Simulation summary

Y0.75Sr0.25B6 [Pm-3m, #221], disordered solid solution by DFT (r2SCAN) → formation energy -0.48 eV per atom
V3Si0.5Ir0.5 [Pm-3n, #223], disordered solid solution by DFT (r2SCAN) → formation energy -0.53 eV per atom
CdGe0.75Si0.25P2 [I-42d, #122], disordered solid solution by DFT (r2SCAN) → formation energy -0.20 eV per atom
VFeO3 [R-3c, #167], disordered solid solution by r²SCAN+U → formation energy -2.10 eV per atom
CuRe2O8 [P-1] by r²SCAN+rVV10 → formation energy -1.54 eV per atom
MnCu4In [P6_3mc, #186] by DFT (r2SCAN) → formation energy -0.06 eV per atom
LaAl3O6 [C2/c, #15] by DFT (r2SCAN) → formation energy -3.36 eV per atom
BiFe0.5Al0.5O3 [R3c, #161], disordered solid solution by r²SCAN+U → formation energy -1.93 eV per atom
Cr0.25Fe0.75B4 [Pnnm, #58], disordered solid solution by DFT (r2SCAN) → formation energy -0.14 eV per atom
NbNiGe [Pnma, #62] by DFT (r2SCAN) → formation energy -0.53 eV per atom
MoNiP [P-62m] by DFT (r2SCAN) → formation energy -0.58 eV per atom
orthorhombic perovskite ScVO3 by r²SCAN+U → formation energy -3.20 eV per atom
CaCoSi [P4/nmm] by r²SCAN+rVV10 → formation energy -0.47 eV per atom
BaSc2Si3O10 [P2_1/m, #11] by DFT (r2SCAN) → formation energy -3.39 eV per atom
HfSe0.333S2.667 [P2_1/m, #11], disordered solid solution by r²SCAN+rVV10 → formation energy -1.37 eV per atom
chalcopyrite AgInTe2 by r²SCAN+rVV10 → formation energy -0.33 eV per atom; vs observed: formation enthalpy = -123 kJ/mol, or -0.3187 eV/atom